First-principles data

Cu(111) (clean surface), reaction [C4H9S]* + Ru(dmbd)(CO)3 → [C4H9S]Ru(dmbd)(CO)2* + CO (Ru(dmbd)(CO)3 = tricarbonyl(2,3-dimethylbutadiene)ruthenium) at a full inhibitor layer of butanethiol (bound by BuSH → C4H9S* + ½ H2; 6.1 per nm²), less one molecule per cell,, 1.48 nm² cell | optB88-vdW//r2SCAN+rVV10 (remark: not checked against measurements; a higher saddle may lie on the way; a spectator ligand has slipped on or left its metal) | transition-state energy (relative to the separated reactants): 2.83 eV | activation barrier (from the adsorbed state): 3.64 eV
amorphous Al2O3 with 7.2 OH per nm², reaction [C5H7O2]* + WCl5 → Cl* + [C5H7O2]WCl4 at a full inhibitor layer of acetylacetone (enol) (bound by Hacac + OH* → C5H7O2* + H2O; 3.6 per nm²), 1.11 nm² cell | rev-vdW-DF2//r2SCAN+rVV10 (remark: not checked against measurements; from a constrained structure, not a true saddle; one patch of a glass that a learned potential made; the slab has a lower form; the true top may be higher) | transition-state energy (relative to the separated reactants): 2.58 eV | activation barrier (from the adsorbed state): 3.24 eV
amorphous Si3N4 with 4.3 NH2 and 4.3 NH per nm², reaction [CHO2]* + Ru(EtCp)2 → EtCp* + [CHO2]Ru(EtCp) (Ru(EtCp)2 = bis(ethylcyclopentadienyl)ruthenium) at a full inhibitor layer of HCOOH (bound by HCOOH + NH2* → CHO2* + NH3; 4.3 per nm²), 1.16 nm² cell | HSE06-D3(BJ)//r2SCAN+rVV10 (remark: not checked against measurements; a higher saddle may lie on the way; from a constrained structure, not a true saddle; its edge-sharing tetrahedra may be unusually reactive; one patch of a glass that a learned potential made; the slab has a lower form) | transition-state energy (relative to the separated reactants): 3.39 eV | activation barrier (from the adsorbed state): 4.56 eV
bare Mo(110), reaction MoCl5 → MoCl4* + Cl* at a full inhibitor layer of acetic acid (bound by AcOH → C2H3O* + O* + ½ H2; 3.9 per nm²), 1.54 nm² cell | rev-vdW-DF2//r2SCAN+rVV10 (remark: not checked against measurements; from a constrained structure, not a true saddle) | transition-state energy (relative to the separated reactants): -1.92 eV